Cu3GaTe2I2 (space group P-4m2) / r2SCAN+rVV10 / formation energy -0.24 eV per atom
RaBaNi$_2$O$_6$ (space group P$\bar{6}$m2) / DFT-r2SCAN / formation energy -1.92 eV per atom
PdZrTe4 (space group Pc) / DFT-r2SCAN / formation energy -0.62 eV per atom
ZnN2H4Te (space group P21) / r2SCAN+rVV10 / formation energy -0.25 eV per atom
RbAs (space group P2$_1$/c) / DFT-r2SCAN / formation energy -0.57 eV per atom
YRh$_2$B$_2$ (space group I4/mmm) / DFT-r2SCAN / formation energy -0.75 eV per atom
Th2SnPo (space group P-6m2) / DFT-r2SCAN / formation energy -0.69 eV per atom
beta-molybdenum disilicide (space group P6$_2$22) / DFT-r2SCAN / formation energy -0.44 eV per atom [experimental value: MoSi2 (I4/mmm): formation enthalpy = -131.4 kJ/mol (298 K)]
Sr2SnSe3S (space group Ama2) / r2SCAN+rVV10 / formation energy -1.59 eV per atom
Hg$_2$SnSe$_4$ (space group I$\bar{4}$2m) / DFT-r2SCAN / formation energy -0.32 eV per atom
CuZnSeBr (space group Pmmn) / HSE06+D3 / formation energy -0.58 eV per atom
Mg$_2$Pd$_3$CuBi$_3$ (space group P3m1) / r2SCAN+rVV10 / formation energy -0.31 eV per atom
gallium sesquisulfide (space group Cm), no spin / r2SCAN+rVV10 / formation energy -0.72 eV per atom [experimental value: Ga2S3 (Cc): formation enthalpy = -122.8 kcal/mol (298 K)]
Ti$_2$NbRe (space group F$\bar{4}$3m) / DFT-r2SCAN / formation energy -0.24 eV per atom
RbKSnO$_2$ (space group P2$_1$/m) / DFT-r2SCAN / formation energy -1.50 eV per atom
Zr$_2$Sn (space group P6$_3$/mmc) / DFT-r2SCAN / formation energy -0.53 eV per atom